Calculated properties

Task: estimate the harmonic transition-state theory on RPBE//rev-vdW-DF2 result for the reaction MoO2Br2* → MoO2Br* + Br* on Mo(110) precovered with 7.1 CH3 per nm² (1.12 nm² cell) (remark: only an estimate, as no saddle converged; may be too fast, as any rise to the separated fragments isn't counted).
Answer: log10 of the forward rate constant in s⁻¹ at 200 °C 6.9, log10 of the forward rate constant in s⁻¹ at 300 °C 7.9, log10 of the forward rate constant in s⁻¹ at 400 °C 8.5 and log10 of the reactive sticking probability at 300 °C, assuming no blocking by the layer -7.3

Q: What does harmonic transition-state theory on rev-vdW-DF2 give for the reaction CH2C* + O* → CHC* + OH* on the Ru(0001) surface (remark: this method missed its lab check on barriers)?
A: The log10 of the forward rate constant in s⁻¹ at 200 °C, per site at unit coverages is -4.9, the log10 of the forward rate constant in s⁻¹ at 300 °C, per site at unit coverages is -1.7, the log10 of the forward rate constant in s⁻¹ at 400 °C, per site at unit coverages is 0.5 and the log10 kb (s⁻¹ per site, unit coverages) at 300 °C is 3.0.